We ran DD-PBE0 on HSE06 geometries on Ru replacing Ga (Ru$_{Ga}$) in zinc-blende gallium(III) phosphide (charge -1, spin 1, about C3v symmetry, nucleus: P with 1 Ru at 2.30 Å and 3 Ga at 2.33 to 2.37 Å, 2.3 Å from the atom with the most spin, mean of 3 alike) (remark: the ground state is unsure; the isotropic part lacks core polarization) and found that its A$_{iso}$(³¹P) is 50.9 MHz and its ³¹P anisotropic hyperfine coupling constant b (A∥ = a + 2b) is 11.5 MHz.
We ran ωB97M-V//ωB97X-D3(BJ) on the gas-phase dissociative electron attachment e⁻ + W(CO)4(NCMe) → W(CO)4⁻ + MeCN (NCMe: acetonitrile) (remark: not checked against measurements) and found that its 0 K thermochemical threshold energy is -0.19 eV.
When Si on Hf's site next to Ta on Hf's site in monoclinic HfO2 [P21/c] (charge 0, spin 1/2, about C1 symmetry, nucleus: Si with 3 O at 1.67 to 1.70 Å, part of the defect and with the most spin) is calculated with r2SCAN on HSE06 geometries (remark: the isotropic part lacks core polarization), the Fermi-contact hyperfine coupling a for silicon-29 is -1697 MHz and the ²⁹Si dipolar hyperfine coupling T (A∥ = a$_{iso}$ + 2T) is -58.9 MHz.
When wurtzite GaN with Li on 16.7% of the cation sites and Ta on 16.7% of the cation sites (stress-free, one quasi-random Ga32Li8Ta8N48 cell) is calculated with r2SCAN+rVV10 (remark: this method missed its lab check), the ε$_{xx}$^∞ (x ⊥ c) is 6.24 and the high-frequency relative permittivity ε$_∞$ along c is 6.64.
We ran HSE06 on an O vacancy defect near the polar-face SiO$_2$/4H-SiC interface, model no. 3 (0.6 Å into the amorphous SiO2 from interface 2, the C face, (000-1), of 4H-SiC against SiO2, total charge 0, reaction: Si-C + HF → Si-F + H-C) (remark: one path at one site in one model; an end point may not be fully relaxed; may include a change elsewhere in the stack; not checked against measurements) and found that its E$_{TS}$ − E$_{IS}$ is 2.58 eV, its barrier height for the reverse reaction is 3.33 eV and its reaction energy is -0.76 eV.
When Al(CH$_3$)$_2$Cl* dissociation to Al(CH$_3$)Cl* and CH$_3$* on Al-precovered, Al-terminated Al$_3$Ta(110) (17.2 added atoms/nm²) (1.4 nm² cell) is calculated with rev-vdW-DF2, the breaking Al-C bond distance at the TS is 2.54 angstrom, the imaginary frequency of the transition state (magnitude, rigid slab) is 94 cm-1, the net Bader charge of the adsorbate at the transition state is -1.00 e and the ZPVE correction to the forward barrier height is -0.01 eV.
When an α-In2Se3-type monolayer of GaInSe3 (Se-Ga-Se-In-Se from the bottom) (the polar form is the one with its fourfold metal below, in a form that is polar, but stacked as AbBaC, on its own relaxed lattice) is calculated with r²SCAN (remark: not checked against measurements), the total energy referenced to the polar state is 5.25 meV per 5-atom cell.
We ran r2SCAN molecular dynamics on the recoil ejection of H2O from the surface of low-cristobalite SiO$_2$(101) with 4.9 single silanol groups per nm², then 0.6 HCl per nm² added (kick along the outward normal to the group H2O as a whole, which has no covalent bonds to the surface and whose O lies 0.34 Å below the highest atom, 1.63 nm² cell at 0 K) (remark: not checked against measurements; may be off, as the trajectory didn't conserve energy well) and found that its outward translational energy of desorbed H$_2$O (estimated, 0.7042 eV recoil) is 0.02 eV.